Relaxed structures from a DFT study of a Si dangling bond (backed by two Si and one Ge, a model of the Pb1 centre) near the interface of SiO2 on Si0.75Ge0.25(001) strained to Si

They can include metastable forms and reference structures, such as a clean host or a free molecule. Learned potentials proposed many of the starting structures, and made any amorphous part.

A reaction's end (ClGe20H7O69Si113), relaxed in r2SCAN:
210
Lattice="10.8886 0 0 0 10.8886 0 0.5327 0.1803 30.2467" pbc="T T T"
O 2.809 8.224 0.127
O 8.325 2.733 0.237
Si 1.653 7.127 0.574
Si 3.933 9.346 0.6
Si 1.286 1.326 0.716
Si 4.426 4.117 0.661
Si 7.457 7.406 0.737
Si 9.152 9.125 0.731
Si 7.258 1.586 0.765
Si 9.44 3.807 0.817
Si 2.813 5.437 1.821
Si 8.321 5.553 1.945
Si 5.58 8.232 1.911
Si 2.832 0.068 1.95
Si 0.101 8.227 1.953
Si 5.698 2.781 2.072
Si 8.304 10.87 2.082
Si 0.045 2.65 2.17
Si 4.203 6.804 3.229
Si 4.214 1.422 3.317
Si 1.501 4.107 3.303
Si 1.472 9.585 3.321
Si 7.009 4.183 3.388
Si 9.698 6.832 3.356
Si 6.849 9.577 3.382
Si 9.616 1.307 3.503
Si 2.87 8.2 4.624
Si 2.872 2.788 4.688
Ge 0.136 5.441 4.741
Ge 5.53 5.478 4.718
Si 8.291 8.213 4.684
Ge 5.507 0.042 4.771
Si 8.314 2.784 4.762
Ge 0.127 10.85 4.82
Ge 1.516 1.427 6.129
Ge 6.925 1.44 6.148
Si 4.185 4.11 6.127
Ge 1.532 6.869 6.1
Ge 6.938 6.87 6.121
Si 4.148 9.524 6.115
Si 9.66 4.087 6.158
Si 9.603 9.507 6.161
Si 5.539 2.786 7.517
Si 11.008 2.755 7.534
Si 2.86 5.479 7.507
Si 8.294 5.456 7.492
Si 5.534 8.221 7.501
Si 10.996 8.182 7.498
Si 2.838 10.9 7.503
Si 8.284 10.916 7.514
Si 4.178 1.41 8.838
Si 9.643 6.819 8.845
Si 9.625 1.399 8.885
Si 1.504 4.107 8.86
Si 6.936 4.112 8.867
Si 4.19 6.86 8.88
Si 1.463 9.544 8.854
Si 6.904 9.567 8.86
Si 2.868 2.771 10.225
Ge 10.992 5.436 10.241
Si 2.831 8.23 10.241
Si 8.284 8.191 10.174
Ge 5.515 10.94 10.239
Si 8.284 2.774 10.258
Ge 5.555 5.466 10.255
Ge 10.977 10.885 10.261
Ge 1.513 1.409 11.628
Ge 1.491 6.833 11.648
Ge 6.961 6.866 11.646
Si 9.574 9.497 11.607
Si 4.143 9.601 11.644
Ge 6.882 1.442 11.674
Si 4.196 4.095 11.651
Si 9.638 4.094 11.664
Si 5.542 8.268 12.944
Si 11.014 2.739 13.002
Si 2.888 5.46 13.025
Si 8.314 5.468 13.044
Si 10.909 8.145 12.985
Si 8.213 10.843 12.958
Si 5.512 2.808 13.115
Si 2.831 10.948 13.083
Si 9.604 1.3 14.222
Si 4.258 6.914 14.31
Si 1.385 9.501 14.278
Si 1.518 4.085 14.353
Si 6.958 4.162 14.436
Si 6.846 9.557 14.393
Si 4.156 1.449 14.514
Si 9.608 6.832 14.465
Si 8.338 2.668 15.622
Si 2.795 8.212 15.602
Si 10.857 10.769 15.611
Ge 11.042 5.422 15.764
Ge 5.757 5.758 15.778
Si 8.211 8.236 15.779
Si 2.99 3.009 15.88
Ge 5.534 10.941 15.867
O 0.987 0.846 16.447
Si 10.019 3.62 16.921
Si 4.172 4.654 17.005
Si 1.77 6.652 16.991
Si 7.241 1.215 17.091
Si 3.914 9.633 17.059
Si 9.329 9.781 17.075
O 2.301 2.649 17.372
Si 0.783 2.061 17.502
O 3.02 5.719 17.517
Ge 6.867 7.201 17.466
O 8.31 10.965 17.609
H 2.974 10.559 17.748
H 9.45 3.996 18.221
O 1.028 7.406 18.233
O 4.935 4.05 18.315
O 6.726 2.075 18.381
O 9.86 9.028 18.442
Si 5.253 8.552 18.595
O 0.377 1.417 18.927
Si 6.23 3.453 19.07
O 7.463 4.516 19.145
O 9.549 6.428 19.068
Si 10.573 7.708 19.069
Cl 1.186 4.572 19.323
Si 7.963 6.064 19.33
O 5.872 9.809 19.475
O 4.639 7.504 19.713
H 11.037 4.681 20.066
Si 10.907 1.168 20.473
O 5.752 3.127 20.563
O 11.024 8.031 20.588
O 9.295 1.037 20.722
O 7.792 6.368 20.936
O 0.681 10.639 20.912
Si 5.585 10.332 20.988
O 4.671 0.767 21.068
O 0.589 2.389 21.348
O 3.213 2.9 21.336
Si 4.476 7.59 21.33
Si 4.708 2.328 21.493
Si 10.928 9.307 21.575
O 7.012 10.714 21.633
O 2.993 7.045 21.706
O 4.778 9.137 21.753
O 9.351 9.568 21.865
Si 8.576 10.989 21.85
Si 1.804 3.128 22.111
O 1.491 4.74 22.149
O 5.538 6.67 22.117
Si 7.038 6.142 22.364
Si 2.382 5.953 22.743
O 7.026 4.582 22.826
O 5.277 2.542 22.997
O 0.817 9.024 22.951
O 8.783 0.824 23.272
O 3.643 5.215 23.429
O 1.837 2.467 23.58
O 7.71 7 23.569
Si 6.295 3.509 23.809
O 1.53 6.699 23.888
Si 0.71 8.046 24.228
H 2.274 2.96 24.283
O 10.068 7.654 24.478
O 7.343 2.569 24.592
Si 8.159 1.18 24.708
Si 8.593 7.22 24.912
O 5.482 4.321 24.954
Si 4.061 5.077 24.971
O 7.199 10.834 25.176
O 1.307 8.761 25.528
O 2.871 4.173 25.614
O 4.164 6.538 25.63
O 9.399 1.422 25.718
O 8.67 5.814 25.731
O 8.004 8.398 25.869
O 5.475 8.841 25.989
H 2.898 10.636 26.123
Si 6.921 9.573 26.164
O 0.789 2.735 26.414
Si 4.583 7.677 26.698
Si 2.172 9.491 26.68
Si 10.183 2.251 26.857
Si 2.073 3.586 26.893
O 9.345 3.609 27.176
Si 8.958 5.189 27.198
O 3.246 8.398 27.262
O 3.116 2.616 27.653
O 5.255 4.207 27.686
O 6.969 10.199 27.667
O 1.664 4.831 27.825
O 5.428 6.89 27.848
O 1.156 10.019 27.826
O 10.188 6.034 27.869
O 5.415 1.488 27.952
O 10.361 1.22 28.1
O 7.609 5.357 28.067
Si 4.588 2.839 28.278
Si 6.033 5.475 28.369
Si 6.173 0.26 28.711
Si 0.576 5.568 28.764
Si 11.039 10.811 28.812
O 9.932 9.774 29.398
O 1.348 6.786 29.494
H 7.716 7.352 29.547
O 5.092 10.231 29.501
O 7.222 0.955 29.714
O 10.903 4.49 29.821
O 4.468 3.107 29.871
H 2.342 2.453 29.976
O 5.802 5.371 29.975
O 0.936 0.4 30.135

A reaction's end (ClGe20H7O69Si113), relaxed in r2SCAN:
210
Lattice="10.8886 0 0 0 10.8886 0 0.5327 0.1803 30.2467" pbc="T T T"
O 2.81 8.22 0.135
O 8.32 2.732 0.232
Si 4.417 4.119 0.631
Si 1.652 7.122 0.572
Si 3.935 9.339 0.609
Si 1.29 1.305 0.697
Si 7.452 7.404 0.741
Si 9.148 9.125 0.733
Si 7.253 1.581 0.753
Si 9.433 3.805 0.815
Si 2.812 5.432 1.817
Si 8.316 5.55 1.95
Si 5.578 8.226 1.923
Si 2.833 0.066 1.953
Si 0.097 8.223 1.952
Si 5.689 2.784 2.052
Si 8.297 10.871 2.083
Si 0.041 2.634 2.153
Si 4.197 6.799 3.235
Si 4.213 1.426 3.314
Si 1.497 4.096 3.293
Si 1.468 9.582 3.322
Si 6.998 4.179 3.385
Si 9.694 6.831 3.358
Si 6.847 9.576 3.388
Si 9.611 1.309 3.504
Si 2.864 8.199 4.631
Si 2.869 2.788 4.689
Ge 0.135 5.436 4.736
Ge 5.525 5.475 4.724
Si 8.29 8.214 4.69
Ge 5.504 0.046 4.772
Si 8.308 2.787 4.766
Ge 0.122 10.85 4.821
Ge 1.513 1.426 6.132
Si 4.179 4.11 6.135
Ge 1.524 6.866 6.104
Ge 6.933 6.871 6.125
Si 4.145 9.529 6.12
Ge 6.92 1.441 6.154
Si 9.658 4.094 6.163
Si 9.599 9.511 6.168
Si 5.536 2.788 7.527
Si 11.007 2.755 7.537
Si 2.853 5.48 7.516
Si 8.294 5.467 7.501
Si 5.531 8.225 7.508
Si 10.992 8.186 7.507
Si 2.837 10.905 7.514
Si 8.278 10.919 7.524
Si 4.174 1.417 8.856
Si 9.622 1.404 8.892
Si 1.498 4.105 8.872
Si 6.94 4.115 8.873
Si 9.632 6.838 8.864
Si 4.186 6.864 8.884
Si 1.463 9.547 8.863
Si 6.897 9.573 8.874
Ge 10.978 5.437 10.242
Si 8.275 8.213 10.208
Si 2.866 2.779 10.251
Si 8.286 2.78 10.272
Ge 5.558 5.47 10.253
Si 2.832 8.233 10.253
Ge 5.512 10.948 10.258
Ge 10.973 10.89 10.266
Ge 1.498 1.411 11.643
Ge 1.486 6.821 11.641
Si 9.573 9.53 11.641
Ge 6.887 1.451 11.693
Si 4.215 4.106 11.668
Si 9.63 4.109 11.686
Ge 6.945 6.868 11.661
Si 4.139 9.607 11.662
Si 11.021 2.767 13.021
Si 2.898 5.473 13.027
Si 10.9 8.126 12.973
Si 5.537 8.273 12.967
Si 8.228 10.895 13.015
Si 5.529 2.817 13.142
Si 8.289 5.472 13.071
Si 2.809 10.945 13.099
Si 9.597 1.402 14.3
Si 4.216 6.946 14.334
Si 1.356 9.474 14.271
Si 1.566 4.078 14.365
Si 6.87 9.549 14.403
Si 4.152 1.452 14.508
Si 6.943 4.189 14.504
Si 9.597 6.835 14.47
Si 10.848 10.784 15.577
Ge 11.074 5.437 15.722
Si 2.754 8.227 15.662
Si 8.345 2.763 15.781
Ge 5.679 5.775 15.801
Si 8.233 8.242 15.82
Ge 5.52 10.921 15.83
Si 3.032 2.998 15.926
O 1.132 0.754 16.343
Si 10.237 3.603 16.958
Si 1.729 6.644 17.047
Si 7.166 1.212 17.078
Si 4.125 4.677 17.089
Si 3.906 9.664 17.082
Si 9.336 9.837 17.096
O 2.365 2.572 17.418
Ge 6.817 7.204 17.438
Si 0.882 1.906 17.453
O 2.924 5.674 17.608
O 8.236 10.96 17.608
H 3.004 10.607 17.791
O 6.477 2.056 18.297
O 0.973 7.321 18.314
O 4.892 4.152 18.427
O 9.974 9.175 18.459
Si 5.266 8.58 18.591
O 0.439 1.163 18.821
H 8.866 1.861 18.857
H 8.838 2.594 18.914
Cl 10.623 4.215 18.95
Si 6.216 3.469 19.046
O 7.502 4.484 18.98
O 9.386 6.668 19.032
Si 10.542 7.793 19.108
Si 7.895 6.061 19.284
O 5.933 9.824 19.447
O 4.676 7.54 19.73
Si 11.042 1.101 20.411
O 5.9 3.148 20.585
O 11.001 8.064 20.634
O 9.456 1.006 20.778
O 7.712 6.262 20.9
O 4.779 0.788 21.041
Si 5.691 10.354 20.964
O 0.814 10.616 20.97
O 0.785 2.404 21.083
O 3.348 2.94 21.266
Si 4.529 7.642 21.348
Si 4.819 2.344 21.477
O 7.132 10.72 21.573
O 1.615 4.846 21.725
O 3.022 7.193 21.733
Si 11.008 9.321 21.65
O 4.908 9.17 21.764
Si 8.669 0.138 21.901
Si 1.886 3.236 21.896
O 9.458 9.623 22.028
O 5.523 6.655 22.146
Si 7.024 6.107 22.364
Si 2.366 5.986 22.593
O 7.037 4.566 22.875
O 5.325 2.52 23.006
O 0.914 9.005 23.01
O 8.74 0.951 23.284
O 1.732 2.717 23.414
O 3.562 5.206 23.358
O 7.718 6.992 23.537
O 1.398 6.57 23.745
Si 6.283 3.514 23.855
H 2.146 3.2 24.137
Si 0.711 7.954 24.216
O 10.048 7.67 24.458
Si 8.13 1.212 24.745
O 7.293 2.596 24.715
O 5.41 4.361 24.925
Si 3.989 5.115 24.904
Si 8.582 7.211 24.891
O 7.198 10.828 25.164
O 2.813 4.216 25.576
O 4.095 6.582 25.557
O 1.348 8.531 25.565
O 8.672 5.808 25.717
O 9.38 1.411 25.751
O 7.985 8.383 25.852
O 5.465 8.841 25.953
H 2.806 10.555 26.02
Si 6.911 9.565 26.146
O 0.787 2.722 26.391
Si 4.574 7.673 26.657
Si 2.148 9.412 26.66
Si 10.188 2.248 26.866
Si 2.067 3.585 26.863
O 9.361 3.612 27.183
Si 8.97 5.191 27.187
O 3.277 8.408 27.293
O 3.133 2.62 27.593
O 5.3 4.169 27.657
O 6.958 10.179 27.654
O 1.662 4.805 27.832
O 10.203 6.039 27.85
O 5.434 6.85 27.768
O 1.113 9.97 27.776
O 5.402 1.46 27.949
O 10.387 1.22 28.11
O 7.627 5.362 28.065
Si 4.593 2.827 28.25
Si 6.044 5.457 28.334
Si 6.174 0.242 28.706
Si 0.579 5.565 28.757
Si 11.047 10.787 28.795
O 9.927 9.776 29.401
O 1.359 6.781 29.485
O 5.105 10.216 29.513
H 7.704 7.353 29.551
O 7.229 0.948 29.698
O 4.45 3.114 29.84
O 10.889 4.505 29.821
O 5.783 5.376 29.939
H 2.337 2.441 29.959
O 0.989 0.351 30.101

A reaction's end (ClGe20H7O69Si113), relaxed in HSE06:
210
Lattice="10.8886 0 0 0 10.8886 0 0.5327 0.1803 30.2467" pbc="T T T"
O 2.819 8.216 0.157
O 8.324 2.734 0.267
Si 1.663 7.12 0.595
Si 3.939 9.338 0.626
Si 1.291 1.311 0.724
Si 4.431 4.127 0.667
Si 7.258 1.585 0.779
Si 9.441 3.804 0.842
Si 7.467 7.404 0.767
Si 9.162 9.127 0.75
Si 2.826 5.439 1.841
Si 5.587 8.227 1.933
Si 2.828 0.055 1.968
Si 8.324 5.548 1.971
Si 0.105 8.22 1.968
Si 5.695 2.779 2.077
Si 8.305 10.869 2.095
Si 0.052 2.638 2.178
Si 4.209 6.803 3.247
Si 4.212 1.419 3.323
Si 1.508 4.099 3.308
Si 1.474 9.574 3.337
Si 7.007 4.176 3.399
Si 9.702 6.829 3.37
Si 6.856 9.573 3.395
Si 9.619 1.304 3.513
Si 2.874 8.195 4.637
Si 2.875 2.784 4.696
Ge 0.143 5.433 4.746
Ge 5.533 5.473 4.73
Si 8.296 8.21 4.692
Ge 5.508 0.04 4.776
Si 8.316 2.78 4.768
Ge 0.127 10.843 4.829
Ge 1.518 1.423 6.135
Si 4.186 4.104 6.135
Ge 1.535 6.861 6.107
Ge 6.941 6.866 6.128
Si 4.151 9.521 6.122
Ge 6.927 1.436 6.153
Si 9.662 4.083 6.162
Si 9.603 9.502 6.169
Si 5.541 2.783 7.52
Si 11.008 2.751 7.537
Si 2.864 5.473 7.513
Si 8.299 5.451 7.494
Si 5.535 8.218 7.505
Si 10.997 8.178 7.5
Si 2.841 10.895 7.507
Si 8.286 10.911 7.517
Si 4.18 1.407 8.837
Si 9.645 6.815 8.844
Si 9.626 1.395 8.884
Si 1.505 4.101 8.86
Si 6.939 4.107 8.866
Si 4.191 6.857 8.879
Si 1.466 9.538 8.852
Si 6.907 9.563 8.86
Si 2.87 2.767 10.221
Ge 10.995 5.434 10.238
Ge 5.558 5.462 10.249
Si 2.831 8.226 10.238
Si 8.286 8.187 10.17
Ge 5.517 10.937 10.236
Si 8.285 2.769 10.254
Ge 10.978 10.88 10.255
Ge 1.516 1.403 11.621
Si 4.198 4.091 11.644
Ge 1.492 6.83 11.647
Ge 6.962 6.863 11.641
Si 9.576 9.491 11.601
Si 4.141 9.598 11.636
Ge 6.884 1.438 11.673
Si 9.637 4.091 11.656
Si 5.537 8.265 12.933
Si 11.014 2.737 12.987
Si 2.893 5.454 13.017
Si 8.315 5.463 13.034
Si 10.909 8.145 12.981
Si 8.216 10.835 12.95
Si 5.51 2.806 13.108
Si 2.832 10.942 13.076
Si 9.609 1.298 14.205
Si 1.519 4.079 14.336
Si 4.256 6.913 14.3
Si 1.389 9.499 14.273
Si 6.957 4.16 14.422
Si 6.843 9.551 14.378
Si 4.153 1.445 14.502
Si 9.603 6.829 14.451
Si 8.341 2.664 15.597
Si 2.795 8.205 15.597
Si 10.851 10.766 15.594
Ge 11.044 5.418 15.74
Ge 5.757 5.758 15.764
Si 8.196 8.223 15.763
Si 2.982 3.001 15.867
Ge 5.534 10.935 15.851
O 0.963 0.823 16.466
Si 10.018 3.619 16.894
Si 4.169 4.646 16.984
Si 1.768 6.641 16.98
Si 3.918 9.627 17.049
Si 9.318 9.771 17.041
Si 7.245 1.213 17.067
O 2.291 2.633 17.349
Si 0.772 2.058 17.494
O 3.019 5.709 17.498
Ge 6.862 7.193 17.463
O 8.309 10.96 17.576
H 2.978 10.554 17.729
H 9.434 4.011 18.181
O 1.02 7.387 18.22
O 4.947 4.045 18.284
O 6.736 2.08 18.351
O 9.86 9.015 18.397
Si 5.252 8.554 18.594
O 0.36 1.441 18.928
Si 6.233 3.448 19.048
Si 10.569 7.71 19.05
O 7.464 4.511 19.139
O 9.543 6.435 19.075
Cl 1.163 4.551 19.288
Si 7.962 6.057 19.331
O 5.867 9.812 19.469
O 4.647 7.513 19.72
H 11.018 4.678 20.029
Si 10.902 1.192 20.473
O 5.742 3.116 20.534
O 11.023 8.063 20.558
O 9.295 1.066 20.738
O 7.788 6.351 20.936
O 0.676 10.664 20.906
Si 5.586 10.339 20.979
O 4.665 0.767 21.056
O 0.59 2.41 21.343
O 3.211 2.9 21.325
Si 4.49 7.602 21.335
Si 4.703 2.327 21.473
Si 10.922 9.329 21.554
O 7.013 10.731 21.613
O 3.009 7.063 21.712
O 4.792 9.148 21.754
O 9.347 9.586 21.841
Si 8.572 11.004 21.847
Si 1.807 3.148 22.099
O 1.507 4.761 22.117
O 5.552 6.688 22.127
Si 7.045 6.142 22.369
Si 2.381 5.972 22.734
O 7.013 4.586 22.835
O 0.803 9.038 22.93
O 5.275 2.545 22.972
O 8.766 0.812 23.281
O 3.627 5.233 23.438
O 1.833 2.501 23.571
O 7.734 6.988 23.571
Si 6.279 3.504 23.802
O 1.507 6.714 23.862
Si 0.707 8.068 24.212
H 2.246 3.002 24.279
O 10.069 7.691 24.493
O 7.323 2.562 24.583
Si 8.148 1.183 24.713
O 5.454 4.3 24.947
Si 8.602 7.23 24.918
Si 4.048 5.079 24.975
O 7.197 10.84 25.199
O 1.331 8.786 25.495
O 2.851 4.191 25.623
O 4.175 6.534 25.634
O 9.389 1.446 25.713
O 8.7 5.833 25.746
O 7.991 8.403 25.868
O 5.472 8.841 26.006
Si 6.915 9.576 26.178
H 2.905 10.649 26.152
O 0.789 2.732 26.426
Si 4.58 7.673 26.704
Si 2.171 9.494 26.676
Si 10.18 2.254 26.858
Si 2.069 3.588 26.902
O 9.354 3.618 27.184
Si 8.969 5.197 27.209
O 3.237 8.392 27.254
O 3.124 2.63 27.653
O 5.278 4.197 27.695
O 6.955 10.199 27.681
O 1.654 4.819 27.846
O 1.135 10.001 27.813
O 10.193 6.032 27.898
O 5.419 6.881 27.854
O 5.404 1.484 27.985
O 10.353 1.205 28.086
O 7.613 5.371 28.063
Si 4.59 2.845 28.29
Si 6.039 5.474 28.374
Si 6.171 0.259 28.734
Si 0.578 5.562 28.789
Si 11.037 10.804 28.806
O 9.939 9.775 29.42
O 1.364 6.769 29.52
O 5.105 10.23 29.537
H 7.729 7.343 29.579
O 7.225 0.958 29.728
O 4.455 3.132 29.876
O 10.902 4.496 29.851
H 2.378 2.44 30.005
O 5.811 5.371 29.978
O 0.951 0.406 30.112

A reaction's end (ClGe20H7O69Si113), relaxed in HSE06:
210
Lattice="10.8886 0 0 0 10.8886 0 0.5327 0.1803 30.2467" pbc="T T T"
O 2.819 8.21 0.163
O 8.32 2.73 0.263
Si 4.422 4.127 0.64
Si 1.663 7.113 0.594
Si 3.941 9.33 0.632
Si 1.293 1.292 0.71
Si 7.254 1.577 0.77
Si 9.435 3.8 0.841
Si 7.463 7.399 0.771
Si 9.158 9.123 0.752
Si 2.826 5.433 1.839
Si 5.586 8.221 1.942
Si 2.828 0.05 1.97
Si 8.319 5.543 1.975
Si 0.102 8.214 1.966
Si 5.686 2.779 2.059
Si 8.3 10.867 2.096
Si 0.05 2.625 2.165
Si 4.211 1.42 3.32
Si 1.505 4.089 3.301
Si 4.204 6.797 3.252
Si 1.47 9.569 3.337
Si 6.997 4.17 3.396
Si 9.699 6.826 3.371
Si 6.854 9.571 3.399
Si 9.615 1.304 3.513
Si 2.87 8.193 4.643
Si 2.873 2.782 4.696
Ge 0.142 5.428 4.743
Ge 5.528 5.468 4.735
Si 8.295 8.21 4.697
Ge 5.505 0.042 4.776
Si 8.311 2.781 4.771
Ge 0.123 10.841 4.829
Ge 1.516 1.42 6.136
Si 4.181 4.102 6.142
Ge 1.528 6.858 6.112
Ge 6.938 6.866 6.13
Si 4.148 9.524 6.126
Ge 6.922 1.435 6.158
Si 9.661 4.087 6.166
Si 9.6 9.503 6.175
Si 11.008 2.749 7.538
Si 5.539 2.783 7.529
Si 2.857 5.472 7.52
Si 8.3 5.46 7.502
Si 5.534 8.221 7.51
Si 10.994 8.18 7.508
Si 2.841 10.899 7.516
Si 8.28 10.912 7.526
Si 4.176 1.412 8.854
Si 9.623 1.399 8.889
Si 1.501 4.097 8.87
Si 6.944 4.108 8.869
Si 9.634 6.833 8.862
Si 4.188 6.859 8.882
Si 1.466 9.539 8.86
Si 6.9 9.566 8.873
Si 2.869 2.772 10.245
Ge 10.981 5.433 10.237
Ge 5.562 5.465 10.246
Si 2.834 8.228 10.247
Si 8.278 8.207 10.203
Si 8.288 2.773 10.266
Ge 5.516 10.943 10.254
Ge 10.975 10.883 10.259
Ge 1.501 1.403 11.634
Ge 1.489 6.816 11.637
Si 9.575 9.522 11.633
Ge 6.89 1.445 11.69
Si 4.218 4.099 11.658
Si 9.629 4.104 11.675
Ge 6.946 6.864 11.655
Si 4.138 9.602 11.653
Si 11.02 2.763 13.003
Si 2.905 5.466 13.015
Si 10.901 8.123 12.966
Si 5.534 8.27 12.956
Si 8.233 10.884 13.007
Si 5.528 2.812 13.132
Si 8.29 5.464 13.057
Si 2.812 10.937 13.088
Si 9.602 1.397 14.282
Si 1.566 4.071 14.34
Si 4.217 6.941 14.322
Si 1.36 9.47 14.262
Si 6.867 9.542 14.389
Si 4.15 1.445 14.494
Si 6.942 4.185 14.487
Si 9.593 6.83 14.453
Si 10.846 10.779 15.559
Ge 11.076 5.428 15.693
Si 2.755 8.217 15.651
Si 8.341 2.751 15.752
Ge 5.685 5.775 15.788
Si 8.22 8.227 15.801
Ge 5.518 10.915 15.816
Si 3.022 2.993 15.9
O 1.119 0.726 16.359
Si 10.23 3.588 16.918
Si 1.726 6.63 17.029
Si 7.169 1.209 17.06
Si 4.121 4.668 17.061
Si 3.91 9.652 17.07
Si 9.327 9.824 17.057
Si 0.878 1.902 17.44
O 2.357 2.567 17.386
Ge 6.82 7.195 17.44
O 2.923 5.664 17.582
O 8.233 10.947 17.571
H 3.005 10.592 17.774
O 6.496 2.057 18.282
O 0.96 7.299 18.291
O 4.896 4.135 18.387
O 9.978 9.162 18.409
Si 5.268 8.581 18.591
O 0.442 1.199 18.827
H 8.902 1.828 18.778
H 8.851 2.561 18.839
Cl 10.577 4.219 18.898
Si 6.212 3.465 19.029
O 7.492 4.484 18.984
O 9.382 6.682 19.065
Si 10.545 7.8 19.089
Si 7.897 6.055 19.295
O 5.925 9.833 19.438
O 4.687 7.552 19.74
Si 11.031 1.151 20.412
O 5.871 3.147 20.561
O 11.029 8.114 20.596
O 9.445 1.057 20.781
O 7.705 6.245 20.908
Si 5.683 10.373 20.949
O 4.754 0.794 21.019
O 0.802 10.67 20.977
O 0.762 2.459 21.078
O 3.328 2.949 21.266
Si 4.543 7.663 21.355
Si 4.796 2.347 21.458
O 7.121 10.766 21.546
Si 10.999 9.359 21.621
O 1.62 4.879 21.732
O 3.038 7.215 21.741
O 4.918 9.191 21.763
Si 8.659 0.162 21.881
Si 1.873 3.268 21.896
O 9.439 9.641 21.962
O 5.539 6.688 22.162
Si 7.026 6.109 22.375
Si 2.369 6.019 22.6
O 7.007 4.571 22.884
O 5.311 2.515 22.982
O 0.88 9.04 22.99
O 8.737 0.922 23.291
O 1.712 2.745 23.409
O 3.551 5.234 23.373
O 7.744 6.976 23.545
O 1.395 6.617 23.735
Si 6.258 3.501 23.845
H 2.11 3.227 24.139
Si 0.705 7.997 24.204
O 10.051 7.705 24.478
Si 8.123 1.207 24.742
O 7.275 2.58 24.688
O 5.375 4.321 24.925
Si 3.976 5.111 24.914
Si 8.594 7.22 24.903
O 7.196 10.83 25.184
O 1.362 8.594 25.533
O 2.784 4.232 25.581
O 4.115 6.568 25.575
O 9.37 1.433 25.743
O 8.703 5.825 25.735
O 7.974 8.386 25.854
O 5.462 8.838 25.975
H 2.832 10.583 26.069
Si 6.905 9.566 26.161
O 0.786 2.714 26.408
Si 4.572 7.666 26.671
Si 2.153 9.428 26.665
Si 10.182 2.248 26.867
Si 2.06 3.585 26.872
O 9.367 3.618 27.19
Si 8.981 5.197 27.201
O 3.264 8.396 27.284
O 3.143 2.634 27.59
O 5.32 4.165 27.671
O 6.945 10.183 27.667
O 5.424 6.846 27.787
O 1.107 9.964 27.78
O 1.651 4.79 27.853
O 10.207 6.035 27.882
O 5.393 1.461 27.984
O 10.371 1.202 28.097
O 7.63 5.375 28.064
Si 4.595 2.835 28.263
Si 6.05 5.458 28.345
Si 6.171 0.243 28.728
Si 0.582 5.555 28.784
Si 11.041 10.782 28.796
O 9.934 9.771 29.421
O 1.375 6.759 29.513
O 5.115 10.215 29.545
H 7.719 7.341 29.584
O 7.231 0.948 29.714
O 4.434 3.14 29.846
O 10.889 4.505 29.852
O 5.796 5.374 29.948
H 2.373 2.423 29.988
O 0.984 0.365 30.092
